DFT results

P2Te2O9 (Cc) by r²SCAN+rVV10 -> net moment 0.00 μB per atom
ordered MgGeAs1.5P0.5 (C2) by r²SCANh -> net moment 0.00 μB per atom
CuGePS (R3m) by HSE06 -> net moment 0.00 μB per atom
BaCa(CO3)2 (P321) by r²SCAN+rVV10 -> net moment 0.00 μB per atom
fergusonite dysprosium orthoniobate by r2SCAN (remark: 4f moments left out) -> net moment 0.00 μB per atom
BaRhIn2 (Cmcm) by r2SCAN -> net moment 0.00 μB per atom
LiMgAlF6 (P321) by r2SCAN -> net moment 0.00 μB per atom
CdI2-type magnesium diiodide by r²SCAN+rVV10 -> net moment 0.00 μB per atom
Sr3PaO6 (P21/c) by r2SCAN (remark: the magnetic order is undecided) -> net moment 0.10 μB per atom
Er3Fe4Ge4 (Immm) by r2SCAN (remark: 4f moments left out) -> net moment 0.00 μB per atom
ordered MnNiGe0.5Si0.5 (Pmc21) by r2SCAN -> net moment 1.05 μB per atom
Ti2N (P4/nmm) by r2SCAN -> net moment 0.00 μB per atom
NdPS (Pnma) by r²SCAN+rVV10 (remark: 4f moments left out) -> net moment 0.00 μB per atom
Y4HfN5 (Immm) by LDA -> net moment 0.00 μB per atom
ordered InSb0.5As0.5 (I-42d) by HSE06+D3 -> net moment 0.00 μB per atom
MgAg3In3 (R-3m) by r2SCAN -> net moment 0.00 μB per atom